{"formula": "RbKSc2S4", "sg": "P-6m2", "xc": "PET-MAD-S 1.6+D3(BJ) (machine-learned potential)", "bulk elastic modulus [GPa]": 54}
{"formula": "CdHg₂Zn₂Te₅", "sg": "#160", "xc": "Stillinger-Weber (force field)", "bulk elastic modulus [GPa]": 47}
{"formula": "PtNi3Cu2", "sg": "P-3m1", "xc": "PET-OMat-S (machine-learned potential)", "bulk elastic modulus [GPa]": 184}
{"formula": "CoAgCu₂Al₆", "sg": "#156", "xc": "DFT (PBEsol)", "bulk elastic modulus [GPa]": 120}
{"formula": "Sc₄Ag₂AuAl", "sg": "#166", "xc": "r2SCAN meta-GGA", "bulk elastic modulus [GPa]": 94}
{"formula": "InGa2TiP4", "sg": "P-42m", "xc": "PET-OMat-S (machine-learned potential)", "bulk elastic modulus [GPa]": 66}
{"formula": "CaPtSn", "sg": "#198", "xc": "PET-OMat-S (machine-learned potential)", "bulk elastic modulus [GPa]": 45}
{"formula": "Pt5Cu", "sg": "Cmmm", "xc": "SevenNet-l3i5 (machine-learned potential)", "bulk elastic modulus [GPa]": 221}
{"formula": "CrMoIr2", "sg": "P2/m", "xc": "PET-OMat-S (machine-learned potential)", "bulk elastic modulus [GPa]": 284}
{"formula": "UNiP2", "sg": "P4/nmm", "xc": "PET-OMat-S (machine-learned potential)", "bulk elastic modulus [GPa]": 135}
{"formula": "Mg2GeTe4", "sg": "I-42m", "xc": "r2SCAN meta-GGA", "bulk elastic modulus [GPa]": 24}
{"formula": "HfZr2GeO8", "sg": "Cmmm", "xc": "r2SCAN meta-GGA", "bulk elastic modulus [GPa]": 225}